formula  space group  system  functional  remark  result
(0001)-oriented Ir3Cu2 surface  R-3m, rhombohedral  t_film = 10.7 Å  BEEF-vdW  -  electronic DOS in a window of about ±0.2 eV centered on the Fermi energy 1.611 states/eV per atom
Fe2CoPd3  P4/mmm  (110) surface, 3.7 Å film  r2SCAN  -  electronic DOS in a window of about ±0.2 eV centered on the Fermi energy 0.901 states/eV per atom; spin polarisation near the Fermi level -70.69 %; maximum spin magnetic moment on a single atom 3.412 Bohr magnetons
(100)-oriented FeCoGa surface  I4mm, tetragonal  t_film = 5.7 Å  PBEsol  -  electronic DOS in a window of about ±0.2 eV centered on the Fermi energy 0.796 states/eV per atom; maximum spin magnetic moment on a single atom 2.477 Bohr magnetons
(100)-oriented RuSn2 surface  I4/mcm, tetragonal  t_film = 12.7 Å  r2SCAN  -  electronic DOS in a window of about ±0.2 eV centered on the Fermi energy 0.683 states/eV per atom
Ti2TaAl3  Cmmm, orthorhombic  -  r2SCAN  -  electronic DOS in a window of about ±0.2 eV centered on the Fermi energy 0.596 states/eV per atom
BaNiGe2  R-3m  -  PBEsol  -  electronic DOS in a window of about ±0.2 eV centered on the Fermi energy 0.439 states/eV per atom; mean Fermi velocity ⟨v_F⟩ 5.178 10⁵ m/s; Voigt–Reuss–Hill shear modulus 37.62 GPa; E_VRH 96.31 GPa; elastic stiffness constant C11 137.6 GPa; elastic stiffness constant C12 53.29 GPa
Au4Ag3  Immm  (110) surface, 11.7 Å film  MS-PBEl  -  electronic DOS in a window of about ±0.2 eV centered on the Fermi energy 0.294 states/eV per atom
(10-11)-oriented BaCu4P2 surface  R-3m, rhombohedral  t_film = 6.9 Å  LDA  doubtful: the cells may differ in a second way, such as a distortion that only some of them made, so their differences needn't come from the stated change  electronic DOS in a window of about ±0.2 eV centered on the Fermi energy 0.236 states/eV per atom
BaSrPdAl  R3m  (11-20) surface, 6.6 Å film  HSE06  -  electronic DOS in a window of about ±0.2 eV centered on the Fermi energy 0.737 states/eV per atom
NbVMn2  P4/mmm  (110) surface, 6.2 Å film  r2SCAN  doubtful  electronic DOS in a window of about ±0.2 eV centered on the Fermi energy 0.598 states/eV per atom; spin polarisation near the Fermi level -4.46 %; maximum spin magnetic moment on a single atom 3.119 Bohr magnetons
CuFeSb  -  (11-20)-cut slab, approx. thickness 8 Å, Ag instead of the outermost Cu  HSE06  -  electronic DOS in a window of about ±0.2 eV centered on the Fermi energy 0.256 states/eV per atom; spin polarisation near the Fermi level 25.70 %; maximum spin magnetic moment on a single atom 3.138 Bohr magnetons
CaY2Ru  -  (110)-cut slab, slab thickness of about 10 Å, surface indexed in the ordered cell  HSE06  -  electronic DOS in a window of about ±0.2 eV centered on the Fermi energy 0.730 states/eV per atom